Simulation summary

With r²SCAN+rVV10, we obtain for a 2D sheet of ZrPtSe<sub>2</sub>Te<sub>2</sub> (Pm) (1-layer-thick film) (remark: doubtful) an electron affinity χ of 4.75 eV.